Calculated properties

an isolated pair of neutral Ne and Pt atoms, lowest electronic state found, classical scattering by the repulsive part of the potential, by centre-of-mass energy by scalar-relativistic LDA (remark: not checked against measurements) → momentum-transfer cross section (at 100 eV) 3.37 Å², momentum-transfer cross section (at 300 eV) 2.07 Å², momentum-transfer cross section (at 1000 eV) 1.08 Å², momentum-transfer cross section (at 3000 eV) 0.539 Å²
gaseous Ti(NH2)2, name: diamidotitanium by CCSD(T)//ωB97X-D3(BJ) (remark: not checked against measurements) → vertical ionization energy 6.50 eV, adiabatic ionization energy 6.39 eV
gaseous RhCl4⁺, singlet, cation of: rhodium tetrachloride by B2GP-PLYP-D3(BJ)//ωB97X-D3(BJ) → electronic energy of the triplet relative to the singlet 0.51 eV
the reaction WO2Cl2* + H* → WO2Cl* + HCl* on W(110) by harmonic transition-state theory on RPBE//rev-vdW-DF2 (remark: a pose with a barely broken bond is lower; probably too high; no saddle, and the path may rise further) → log10 of the forward rate constant in s⁻¹ (200 °C, per site at unit coverages) -5.0, log10 of the forward rate constant in s⁻¹ (300 °C, per site at unit coverages) -1.4, log10 of the forward rate constant in s⁻¹ (400 °C, per site at unit coverages) 1.0
CoAl intermetallic (space group Pm-3m, cubic), unsupported Ø 1.31 nm nanowire with [110] axial orientation, made, periodic Al24Co24 cell of 48 atoms, current parallel to the wire, at 300 K by GGA-PBEsol (remark: not checked against measurements; the k-mesh may miscount a channel) → ballistic conductance 7.14 G₀, ballistic conductance per cross-sectional area 0.409 ×10¹⁵ S/m², ratio to the bulk's ballistic conductance per area 0.937, ratio to the bulk's conductivity (at the same constant relaxation time) 0.535, share of the ballistic conductance in the majority spin channel 47 %
5-layer stack of BN in Ab Ca Ab Bc Cb stacking, stacking sequence read from the bottom up, capital letters denote anions by LDA (remark: not checked against measurements) → lattice constant (fixed at the lone layer's) 2.489 Å, electrostatic potential step (vacuum above minus below) 146.2 mV, out-of-plane 2D polarization (positive upward) 1.294 pC/m
wurtzite ZnO (space group P63mc), Al on Zn's site, with the pure elements as reservoirs by r²SCAN with HSE06 band edges (remark: not checked against measurements) → formation energy with Fermi level in mid gap -4.60 eV, most stable charge with Fermi level in mid gap 1 e
gaseous Si(NH2)(NMe2), name: amido(dimethylamido)silicon by CCSD(T)//ωB97X-D3(BJ) (remark: not checked against measurements) → vertical ionization energy 8.51 eV, adiabatic ionization energy 7.95 eV
Co(PF3)_ads → Co_ads + PF3_ads on Co/Si-terminated CoSi(100) by rev-vdW-DF2 → Co-P distance in the transition state (breaking bond) 3.86 Å, magnitude of the transition state's imaginary frequency (rigid slab) 72 cm-1, net Bader charge on the adsorbate in the transition state 0.05 e, zero-point correction to the forward barrier -0.01 eV
hydroxylated h-La2O3(0001) (rearranged, surface OH) after OH → Br substitution at 7.5 nm⁻², periodic surface cell, 1.20 nm² in area by r²SCAN+rVV10 (remark: a rebuilt layer, which a real surface needn't reach) → number of broken back bonds in the cell 12
subsurface interstitial H under the Rh(110) surface, 1.6 H atoms/nm², most stable site 2.15 to 4.3 Å deep by r²SCAN+rVV10 on rescaled rev-vdW-DF2 geometries (remark: the same calculation in rev-vdW-DF2 missed its lab check on pure metals) → absorption energy (H taken from gaseous ½ H2, negative if exothermic) 0.30 eV, energy relative to H on the surface 0.79 eV
substitutional C at a lattice site 0.7 Å below the stepped Ir(211) surface, C displaced from the lattice site after relaxation by r²SCAN+rVV10 on rescaled rev-vdW-DF2 geometries (remark: the same calculation in rev-vdW-DF2 missed its lab check on pure metals; metastable, as a structure with a displaced host atom lies over 1 eV lower) → substitution energy (C taken from gaseous CH4 minus 2 H2, Ir returned to solid Ir) 3.59 eV, segregation energy (from the like site 4.6 Å deep, negative if this site is favored) -0.87 eV
Mo in place of one Si atom in the top plane of the Si-terminated C49-TiSi2(021) surface, axes a < c < b by rev-vdW-DF2 (remark: this method missed its lab check on pure metals; the real surface would probably be partly covered by its own adatoms; metastable, as the impurity lies lower away from the site) → substitution energy (Mo taken from solid Mo, Si returned to solid Si) 2.02 eV, segregation energy (from the like site 5.4 Å deep, negative if this site is favored) 0.50 eV
Nb on Mo's site beside an adatom of H in free-standing monolayer 2H-MoSe2 by dielectric-dependent range-separated hybrid r²SCAN → most stable charge with Fermi level in mid gap 0.00 e, highest stable charge 0.00 e, lowest stable charge -1 e
the gas-phase ion-pair formation e⁻ + Ga(O)Me → GaO⁻ + CH3⁺ + e⁻ by B2GP-PLYP-D3(BJ)//ωB97X-D3(BJ) (remark: not checked against measurements) → thermochemical threshold energy at 0 K 10.14 eV
SF6 adsorbed on the clean anatase TiO2(101) surface, undissociated, 0.86 molecules/nm² by rev-vdW-DF2//r²SCAN+rVV10 (remark: not checked against measurements) → adsorption energy (negative if bound) -0.23 eV
LiRhIn2 intermetallic (space group Fm-3m, cubic) by RPBE + Boltzmann transport (remark: the same calculation in r2SCAN missed its lab check) → electron mean free path at 295 K, as ρλ over the phonon-limited resistivity 9.36 nm, current-weighted electron mean free path at 295 K 9.75 nm
CaNi2Si (space group P63/mmc), r2SCAN structure by LAK + Boltzmann transport with a constant relaxation time (remark: the same calculation in r2SCAN missed its lab check on Hall coefficients for a constant mean free path; so anisotropic that a polycrystal's value can lie far from the mean) → ordinary weak-field Hall coefficient at 295 K (negative if electron-like) (field along a) -1.13 ×10⁻¹⁰ m³/C, ordinary weak-field Hall coefficient at 295 K (negative if electron-like) (field along c) 0.902 ×10⁻¹⁰ m³/C, ordinary weak-field Hall coefficient at 295 K (negative if electron-like) (averaged over directions) -0.452 ×10⁻¹⁰ m³/C
bare monoclinic HfO2(-111) slab, one impact of a neutral 25 eV Ar atom, incident along the normal, aimed at a point 0.1 Å from the highest atom, which is O, on a line that passes 0.10 Å from O at the top and 1.82 Å from Hf 0.9 Å below the top, slab at 0 K by r²SCAN molecular dynamics (remark: not checked against measurements; one trajectory, not a mean) → kinetic energy of the reflected Ar 0.46 eV, share of its energy that the reflected Ar keeps 1.9 %, exit angle of the reflected Ar (from the normal) 26 degrees, scattering angle of the reflected Ar (from its incident direction) 154 degrees
clean Ru(0001) surface, reaction Ru(C6H6)(chd) → C12H13Ru* + H* (by C-H scission; Ru(C6H6)(chd) = (benzene)(1,3-cyclohexadiene)ruthenium) at a full inhibitor layer of aniline (bound by aniline → C6H6N* + ½ H2; 1.9 per nm²), 1.57 nm² of surface per supercell by r²SCAN+rVV10 (remark: a spectator ligand has slipped on or left its metal; an unconfirmed saddle) → Bader charge of the reacting Ru atom at the transition state 0.08 e, Bader charge of the reacting C atom at the transition state -0.27 e, Bader charge of the reacting H atom at the transition state -0.01 e
N$_{2}$H$_{4}$* → 2 NH$_{2}$* on Br-precovered Mo(110) (6.2 Br/nm²), 1.12 nm² cell by r²SCAN+rVV10//rev-vdW-DF2 (remark: the same calculation in rev-vdW-DF2 missed its lab check on clean surfaces' barriers; any barrier to entering the layer is left out) → energy of the transition state relative to the gas-phase reactant -0.96 eV
a shorted capacitor of wurtzite Al0.67Sc0.33N (0001) between N-ended ZrN(111) electrodes, 8 cation planes thick, ordered alloy with zigzag chains of the rarer cation, rock-salt ZrN strained to fit the film, abrupt single-domain model by self-consistent HSE06 on r²SCAN+rVV10 geometries (remark: not checked against measurements; an electrode reconstructed; a hybrid is unreliable in the metal) → out-of-plane electric field in the film (negative if it opposes the polarization) -5.1 MV/cm
non-crystalline Si4O5N2, reaction Si-N + HF → Si-F + H-N of one molecule with one Si-N bond, at one Si–N–Si linkage of 142°, 1.62 Å breaking bond selected for a low-energy saddle point, target Si bonded to 3 N and 1 O, leaving N to 2 Si by PBE0-D3(BJ) on r²SCAN+rVV10 geometries (remark: a learned potential made the glass; the attacked bond doesn't fully break) → computed gap of the cell at Γ (in the product) 6.44 eV
gaseous AlCl3(thf)⁺, doublet, cation of: trichloro(tetrahydrofuran)aluminium by ωB97X-D3(BJ) → highest Hirshfeld spin population on one Cl atom 0.50, Hirshfeld spin population on the tetrahydrofuran ligand 0.00
amorphous SiO_x (x = 1.75) in a supercell of composition Si40O70, one Ar atom by transition-state theory on r²SCAN+rVV10 (remark: not checked against measurements; the glass is a bond-switching model; uncertain by an order of magnitude or more; a real film may be far more permeable) → log10 of the permeability in mol/(m s Pa) (dilute gas, 200 °C, median over 5 cells) -26.5, log10 of the permeability in mol/(m s Pa) (dilute gas, 400 °C, median over 5 cells) -22.8, log10 of the permeability in mol/(m s Pa) (dilute gas, 900 °C, median over 5 cells) -19.0
TaC (tantalum carbide) (space group Fm-3m, cubic), Ag diffusion via vacancies, on the Ta sublattice, in a pair with one Ta vacancy by r²SCAN → Bader charge of Ag (at the transition state) 0.34 e, magnetic moment of Ag (at the transition state) 0.0 μB, relaxation volume (at the transition state) 8.9 Å³, shortest Ag-C distance (at the transition state) 2.11 Å, shortest Ag-Ta distance (at the transition state) 2.63 Å
amorphous indium gallium oxide with an atomic In:Ga ratio of 2:1, O atom (of those within 4 Å) whose 1s level changes most at interstitial H (charge -1) by r²SCAN ΔSCF (remark: not checked against measurements; a learned potential made the glass; some sites include a lasting rearrangement of the glass; most sites probably have a lower form) → scatter (1σ) of the core-level O 1s binding-energy shift (over 8 sites) 0.35 eV
native copper oxide modeled as Cu2O(100) with 5.6 bridging OH nm⁻², tetrakis(ethylmethylamido)hafnium adsorbed, 10 Pa gas pressure, 1.43 nm² cell by transition-state theory on r²SCAN+rVV10 (remark: not checked against measurements) → log10 of the equilibrium fractional coverage by the intact molecule, ignoring reactions (250 °C) -3.9
splitting of Rh(PF3)4* into Rh(PF3)3* + PF3* on the mixed aluminum/rhodium-terminated RhAl(110) surface by optB88-vdW//rev-vdW-DF2 (remark: this method puts whole depositions too far uphill) → reaction energy (each species adsorbed separately) -1.87 eV
substitutional F on the O site in amorphous In-Zn-O (In:Zn = 1:3), charge +1, as a fluoride ion, with F bonded to In at 2.17 Å, Zn at 2.18 Å, In at 2.25 Å by r²SCAN (remark: a learned potential made the glass) → highest harmonic wavenumber of the defect's atoms, with the host held 358 cm-1, Bader charge of that F -0.80 e
a-SiO2 functionalized with OH at 4.1 groups/nm², Cl atom (in AlCl; bonded to Al) of the adsorbed product of the step O-H* + O-AlMeCl* → (O)2AlCl* + CH4 (earlier: AlMe2Cl monomer binds at O-H and loses Me as CH4), adsorbed at an areal density of 0.69/nm² by HSE06 ΔSCF on r²SCAN+rVV10 geometries (remark: not checked against measurements; one small patch, and a learned potential made the glass; the surface is metastable, as it has a lower form; the product may have lower forms) → core-level Cl 2p3/2 binding-energy shift (relative to Cl bonded to Al in gaseous AlMe2Cl) -0.40 eV
AlN (aluminum nitride) (space group P6_3mc, hexagonal), ordered alloy formed by replacing 1 out of every 8 N atoms with Sb, wurtzite, charge-neutral Al8N7Sb supercell, space group P3m1, uniaxial tension along [0001], other stress components relaxed by r²SCAN → strain energy (at 10% tensile strain) 100.9 meV/atom